First-principles data

compound & space group & case & theory & remark & result \\
\hline
hydroxylated (0001) surface of α-Al$_{2}$O$_{3}$ with a bridging OH density of 15.3 nm⁻² & - & surface O atom (bonded to 2 Al, and to Ir of the adsorbate; accepting an H bond from O; 0.1 Å below the adsorbate-free surface's top heavy atom) beside the adsorbed product of the step O-H* + Ir(acac)3 → O-Ir(acac)2* + Hacac, adsorbate coverage of 0.73 per nm² & PBEsol ΔSCF on r2SCAN+rVV10 geometries & its lab check passed, but had no case like this; the product may have lower forms & O 1s BE (vs. E$_{vac}$ of the adsorbate-free surface, one-point calibration to experiment) 533.66 eV; oxygen 1s core-electron binding energy shift (ΔCEBE) from the same level in the substrate -0.68 eV \\
W solute at the (20-21)[1-210] symmetrical tilt grain boundary in hcp Ru & - & one Ru atom replaced by solute per 0.72 nm² of GB, 2.2 Å from the boundary plane & r2SCAN & this method missed its lab check & E$_{seg}$ relative to a substitutional site in bulk Ru (negative if bound) -0.05 eV \\
a free-standing (101) film of 8 cation layers cut from polar orthorhombic (Pca21) ZrO2 & - & polar axis c, at +1.5% biaxial strain, bare & r2SCAN+rVV10 & not checked against measurements; includes the effect of the field from its faces' net charge; it may have no barrier to the lower form; only metastable & surface excess energy per unit area, averaged over both sides and referenced to the equally strained crystal 2.078 J m-2; total energy referenced to the zero-strain bulk monoclinic phase (space group P21/c) 670.9 meV per cation; excess energy over the most stable geometry identified for the same slab 76 meV per cation \\
gaseous n-C3F7OCF=CF2 & - & name: perfluoro(propyl vinyl ether) & binary-encounter-Bethe (BEB) theory on Hartree-Fock orbitals with an ωB97M-V threshold & not checked against measurements & total electron-impact ionization cross section at 12 eV 0.138 Å²; total electron-impact ionization cross section at 15 eV 0.395 Å²; total electron-impact ionization cross section at 20 eV 1.16 Å²; total electron-impact ionization cross section at 30 eV 5.54 Å²; total electron-impact ionization cross section at 50 eV 11.7 Å²; total electron-impact ionization cross section at 70 eV 14.7 Å² \\
am-InGaZnO$_{4}$ & - & Ga atom (bonded to 4 O at 1.80 to 1.87 Å), defect-free, melt-quenched sample 3 & LAK on r2SCAN geometries & such values missed their lab check; a learned potential made the glass & ⁷¹Ga NMR quadrupolar coupling parameter C_Q 16.5 MHz \\
an interstitial O2 molecule in amorphous Ga-Zn oxide (Ga:Zn = 1:1) & - & at a site beside a void where it rests at charge 0 as a triplet O2 molecule, with O bonded to no metal, and O bonded to Zn at 2.39 Å & HSE06 & a learned potential made the glass; not checked against measurements, and a related check on crystals missed; one site in one model & effective correlation energy U 0.68 eV \\
one excess H2O in molecular or dissociated (2 OH) form in a-InGaZnO (In/Ga/Zn = 2/1/2) & - & at a site beside a void where it rests at charge 0 as two hydroxyls, with O bonded to In at 2.19 Å, Zn at 2.24 Å, In at 2.28 Å, and O bonded to Zn at 2.07 Å, Zn at 2.15 Å, In at 2.23 Å, Fermi level at the conduction band minimum, against water vapour & HSE06 (relaxed in HSE06) & a learned potential made the glass; not checked against measurements, and a related check on crystals missed; without dispersion; one site in one model & formation energy at charge 0 -0.57 eV \\
amorphous In-Ga-Zn oxide (In:Ga:Zn = 1:3:6) & - & Zn atom (bonded to 5 O; 3.89 Å from the defect) at interstitial H (charge -1; as H on metal; nearest metals Zn at 1.7 Å, Zn at 1.7 Å, Zn at 2.9 Å, Ga at 3.0 Å and Zn at 3.3 Å) & r2SCAN & not checked against measurements; a learned potential made the glass; usually not the lowest form at this charge; includes a lasting rearrangement of the glass; without the cell's charged background, about 0.2 eV higher per unit of positive charge; with the core hole its sign may differ & Zn 1s binding energy shift in the initial-state approximation, relative to the Zn mean in the pristine film -0.12 eV; initial-state Zn 1s core-level shift (CLS) from the same atom's binding energy in the pristine structure 0.05 eV \\
polar orthorhombic (Pca21) Hf0.5Zr0.5O2 & - & stress-free, one quasi-random Hf16Zr16O64 cell, uniform polarization reversal with oxygen crossing the cation planes, through Pbcm & r2SCAN+rVV10 & - & mean anion displacement between the two polarization states, relative to the cations 0.692 angstrom; Z* of an anion averaged over its travel -2.03 e \\
gas-phase dissociation AlMe2(OiPr) → AlMe(OiPr) + CH3 & - & - & B2GP-PLYP-D3(BJ)//ωB97X-D3(BJ) & not checked against measurements & energy required to break the bond at T = 0 K 3.45 eV \\
second transition state in the aqueous cleavage of the Si-N bond of Si(NHSiH3)2F-NHSiH3 (a cluster model of silicon nitride) by HF2⁻ with NH4⁺ & - & 3 further explicit waters, etchant at 1 mol/L, its parts already together, associative path; at this point: 2 H transfers & ωB97M-V/SMD//B3LYP-D4 & - & Si-N Wiberg bond order (bond to the leaving group) 0.62; IAO net charge q(Si) of the central atom 1.82 e; IAO charge on the leaving N -1.11 e \\
clean Si(100)-p(2×2) with buckled dimers & - & Cl atom (in Cl4Ta; bonded to Ta, and to Si of the surface) of reacted TaCl5 (split into Cl4Ta (on Si) and Cl (on Si)), adsorbate coverage of 0.85 per nm² & r2SCAN ΔSCF on r2SCAN+rVV10 geometries & its lab check passed, but had no case like this; other products may be lower & Cl 2p3/2 BE (vs. E$_{vac}$ of the adsorbate-free surface, one-point calibration to experiment) 204.65 eV \\
a-In–Ga–Zn–O with cation ratio In:Ga:Zn = 4:1:1 & - & O atom (bonded to 3 In; 3.35 Å from the defect) at an O vacancy (charge 0; the missing O was bonded to 3 In and 1 Zn; nearest metals In at 1.7 Å, In at 2.1 Å, Zn at 2.3 Å, In at 2.4 Å and Zn at 3.3 Å) & r2SCAN & such values missed their lab check; a learned potential made the glass; it may ionize in a larger cell & nuclear quadrupole coupling constant C_Q of ¹⁷O 5.94 MHz; electric-field-gradient (EFG) asymmetry η 0.36 \\
initially bare CoSi2(111), ending in a Si-Co-Si trilayer, after adsorbing 3.6 H per nm² & - & removal of one surface atom as SiH4(g), lateral cell area of 1.10 nm² & rev-vdW-DF2//r2SCAN+rVV10 & not checked against measurements; an upper bound & energy cost of removal at the easiest site found, with any ligands abstracted from the surface 3.79 eV \\
gaseous NbMe2 & - & name: dimethylniobium & PBE0-D3(BJ)//ωB97X-D3(BJ) & the doublet is spin-contaminated, so the true gap may differ much & electronic energy of the S = 1/2 state relative to the S = 3/2 state 0.42 eV \\
pristine Cu(100) & - & reaction MoF6 → MoF5* + F*, surface cell area 1.01 nm², p = 10 Pa & transition-state theory on optB88-vdW//r2SCAN+rVV10 & r2SCAN+rVV10 missed its lab check on sticking probabilities & Arrhenius activation energy at 250 °C, relative to the adsorbed state 1.12 eV; log10(k/s⁻¹) from the adsorbed state at 250 °C 0.8; log10 k$_{r}$ (reverse reaction, k$_{r}$ in s⁻¹) at 250 °C 8.2; log10 of the one-way (forward) rate per site in s⁻¹ at 250 °C, with no reverse reaction 0.8 \\
a free-standing (011) film of 8 cation layers cut from polar orthorhombic (Pca21) Hf0.5Zr0.5O2 & - & polar axis c, Hf and Zr in alternate planes, with 3 × (O replaced by NH) on each face per 37 Å² cell & r2SCAN+rVV10 & not checked against measurements; it may have no barrier to the lower form; only metastable & average cation–NH bond length for 3-fold coordinated NH on the negative polar surface 2.25 angstrom; Bader charge averaged over NH species bonded to 3 cations at the surface with negative bound charge -1.21 e; average cation–NH$_{2}$ bond length for 2-fold coordinated NH$_{2}$ on the negative polar surface 2.36 angstrom; Bader charge averaged over NH$_{2}$ species bonded to 2 cations at the surface with negative bound charge -0.66 e; ⟨d$_{M}$–O⟩ for μ_3-O at the negative polar surface 2.15 angstrom; mean Bader charge on O atoms coordinated to 3 cations on the negatively poled surface -1.32 e \\
the Al adatom on Al/Lu-terminated C15 Al2Lu(110) & - & ideal cut, lowest-energy termination & PBEsol & the same calculation in r2SCAN missed its lab check on pure metals' adatoms; this ideal face wouldn't be stable in equilibrium & migration energy along [-110] 1.65 eV \\
rutile titanium(IV) oxide & - & Ag substitutional on Ti, total spin moment of 0 μB in the -1 charge state and 1 μB in the -2 charge state, with a metastable structure in the -2 charge state & HSE06 & the spin is unsure; depends on the cell's size & configuration-coordinate difference ΔQ between the q = -1 and q = -2 equilibrium geometries 3.35 amu^½ Å; maximum displacement of any atom between the q = -1 and q = -2 geometries 0.27 angstrom \\
aluminium (Al) & Fm-3m, no. 225 & decohesion at a (111) layer of chromium atoms substituting for aluminum, 3.63 Cr atoms/nm² (1 per 4 primitive surface cells), charge-neutral supercell, cleaved between atomic layers 2.30 Å apart & RPBE on rescaled r2SCAN geometries & not checked against measurements & Griffith work of fracture after relaxation (both fracture surfaces together) 1.643 J m-2 \\
gas-phase ion-pair dissociation e⁻ + GeH(CF$_{3}$) → Ge(CF$_{3}$)⁺ (rearranged) + H⁻ + e⁻ & - & - & r2SCAN-D4//ωB97X-D3(BJ) & not checked against measurements & thermodynamic threshold energy at 0 K 9.54 eV \\
bilayer-stepped 4H-SiC(0001), otherwise H-saturated & - & reaction C2H4(g) → C2H4* (addition to dangling bonds; one C atom bonds to each site) at two neighbouring atoms of a step's edge (bare C and bare C), 2.62 nm² slab cell & r2SCAN+rVV10 & - & ZPE(adsorbed state before reaction) − ZPE(separated reactants) 0.03 eV; difference in zero-point energy between the product and the separated reactants (product minus reactants) 0.21 eV \\
gaseous MoHF4⁻ & - & triplet, anion of: tetrafluorohydridomolybdenum & ωB97X-D3(BJ) & - & zero-point vibrational energy 0.389 eV; lowest harmonic wavenumber ν̃_min 126 cm⁻¹; ω$_{max}$ (harmonic) 2001 cm⁻¹ \\
reaction Ir(CH2CHCHCH2)(Cp)* → Ir(CH2CHCCH2)(Cp)* + H* on Ir(211) & - & - & optB88-vdW//rev-vdW-DF2 & this method puts whole depositions too far uphill & energy change of the surface reaction, each species adsorbed on its own -1.24 eV \\